[rev-vdW-DF2] monoclinic In3Al3SeSTe4 in Cm: excess enthalpy over a mechanical mixture of Cm In3Al3S2Te4 and Cm In3Al3Se2Te4 = 0.864 meV atom⁻¹